{"formula": "Ti₃Mo₅N₈", "sg": "#25", "xc": "r2SCAN+rVV10", "density of states within about 0.4 eV of the Fermi level [states/eV per atom]": 0.304}
{"formula": "HfZr2TiO8", "sg": "Amm2", "xc": "PBE", "remark": "doubtful", "mean electron mass [electron masses]": 2.61}
{"formula": "AuAg", "sg": "P-6m2", "case": "(11-20) surface, 5.9 Å film", "xc": "SevenNet-0 (machine-learned potential)", "surface energy [J/m²]": 0.86}
{"formula": "BaGa2As2", "sg": "P21/c", "case": "(010) surface, 19.7 Å film", "xc": "HSE06@PBE", "ionization potential [eV]": 3.83}
{"formula": "As₂Te₃", "sg": "#12", "case": "Ge replacing As (Ge_As) (next to 6 Te), 1 in 12", "xc": "PBE+D3(BJ)", "lattice constant a [Å]": 14.17, "lattice constant b [Å]": 4.008, "lattice constant c [Å]": 9.734, "mean distance from the doped site to its 6 nearest neighbours [Å]": 2.886, "change in volume per atom [%]": -0.499}
{"formula": "NaLi₃C₂O₆", "sg": "#12", "xc": "PBE", "mean electron mass [electron masses]": 0.77}
{"formula": "KLaC2O6", "sg": "Pmn21", "xc": "PBEsol", "mean electronic relative permittivity": 2.912}
{"formula": "In2ScGaAl4O12", "sg": "P1", "xc": "PBEsol", "remark": "doubtful: it relaxed to a cell whose proportions differ from the given one's by over 8%", "mean electron mass [electron masses]": 0.33}
{"formula": "Ta₃Pb", "sg": "#223", "case": "Nb replacing Ta (Nb_Ta), 16.7% Nb", "xc": "LDA", "remark": "doubtful", "density of states within about 0.4 eV of the Fermi level [states/eV per atom]": 0.911}
{"formula": "hcp Al", "case": "Mg at a substitutional site (Mg_Al), 1 in 48", "xc": "PBEsol", "substitution energy [eV]": 0.17}
{"formula": "WSiC₂", "sg": "#156", "xc": "r2SCAN+rVV10", "density of states within about 0.4 eV of the Fermi level [states/eV per atom]": 0.334}
{"formula": "CrNbC2", "case": "(11-20) film, about 7 Å thick (on the ordered crystal's own axes)", "xc": "r2SCAN", "remark": "doubtful", "work function [eV]": 3.84}
{"formula": "HfWN₂", "sg": "#25", "case": "S replacing N (S_N) (next to 4 Hf and 2 W), 1 in 16", "xc": "optB88-vdW", "density of states within about 0.4 eV of the Fermi level [states/eV per atom]": 0.123}
{"formula": "YScGaN3", "sg": "P3m1", "case": "neutral N interstitial, under -3% of biaxial strain in the (0001) plane, 24-atom cell, from the pure elements", "xc": "r2SCAN+rVV10", "remark": "doubtful: it includes the strain energy of another functional's geometry", "defect formation energy [eV]": 3.49}
{"formula": "WMo₃S₅Se₃", "sg": "#6", "case": "Bi replacing Se (Bi_Se) (next to 3 Mo), 1 in 6", "xc": "r2SCAN+D3(BJ)-ATM", "remark": "doubtful: it includes the strain energy of another functional's geometry", "substitution energy [eV]": 2.19}
{"formula": "CoPtNi", "sg": "#107", "case": "(110) surface, 5.6 Å film", "xc": "PBEsol", "surface energy [J/m²]": 2.54}
{"formula": "Al₃GaAs₂N₂", "sg": "#42", "xc": "PBE", "theoretical band gap [eV]": 0.00}
{"formula": "Ta₂O₅", "sg": "#65", "xc": "PBE0@PBE", "theoretical band gap [eV]": 4.61, "experiment": "Ta2O5 (phase not stated): band gap = 3.9 eV"}
{"formula": "pyrite-type PdSb₂", "case": "(001) surface, 12.9 Å film", "xc": "rev-vdW-DF2", "remark": "doubtful: it includes the strain energy of another functional's geometry", "surface energy [J/m²]": 0.89}
{"formula": "CuO", "sg": "#131", "case": "(101) surface, 5.0 Å film", "xc": "PBE", "density of states within about 0.2 eV of the Fermi level [states/eV per atom]": 0.720}
{"formula": "Ru₂CoAl₃", "sg": "#65", "xc": "SevenNet-0 (machine-learned potential)", "energy of formation [eV per atom]": -0.68}
{"formula": "Na₂TaNbO₆", "sg": "#5", "xc": "LDA", "theoretical band gap [eV]": 3.74}
{"formula": "ordered Ge₁.₅Si₁.₅N₄", "sg": "#174", "case": "neutral N monovacancy (V_N) (next to 3 Ge), 28-atom cell", "xc": "PBEsol", "net spin moment of the cell [μB]": 1, "largest spin moment on one atom [μB]": 0.049}
{"formula": "ordered In₁.₅Al₀.₅O₃", "sg": "#8", "xc": "HSE06@PBE", "theoretical band gap [eV]": 3.11}
{"formula": "ordered Sn₀.₃Ge₀.₄Si₀.₃", "sg": "#160", "case": "neutral Ge monovacancy (V_Ge) (next to 3 Ge and 1 Sn), 30-atom cell, from the pure elements", "xc": "PBEsol", "defect formation energy [eV]": 2.29}
{"formula": "LiAg", "sg": "#194", "xc": "PBEsol", "theoretical band gap [eV]": 0.00}
{"formula": "HfSSe", "sg": "#10", "case": "nanosheet, 1 layer", "xc": "HSE06@PBE", "theoretical smallest direct gap [eV]": 1.509}
{"formula": "Ca₃Ag₃SbP₂", "sg": "#189", "xc": "PBEsol", "theoretical band gap [eV]": 0.00}
{"formula": "B2NAs", "sg": "C2/m", "case": "under +3% of biaxial strain in the (010) plane (on the ordered crystal's own axes)", "xc": "LAK", "density of states within about 0.4 eV of the Fermi level [states/eV per atom]": 0.108}
{"formula": "Cd₄ZnS₃Se₂", "sg": "#44", "xc": "Stillinger-Weber (force field)", "shear modulus (Hill average) [GPa]": 34.49, "Young's modulus (Hill average) [GPa]": 87.23, "Poisson's ratio (Hill average)": 0.265, "longitudinal speed of sound in a polycrystal [km/s]": 4.575, "transverse speed of sound in a polycrystal [km/s]": 2.589, "elastic Debye temperature [K]": 293.9}
{"formula": "ordered Ge₀.₃Si₀.₇", "sg": "#44", "case": "neutral Ge monovacancy (V_Ge) (site 1 of 2), 30-atom cell, Si-rich", "xc": "PBE", "remark": "doubtful: it includes the strain energy of another functional's geometry", "defect formation energy [eV]": 3.37}
{"formula": "Ba₃GeO₅", "sg": "#140", "xc": "PBE", "energy of formation [eV per atom]": -2.47}